Simulation summary

Ti₂ZrMoSe₈, sheet
functional: r2SCAN+D3(BJ)-ATM
WF: 5.59 eV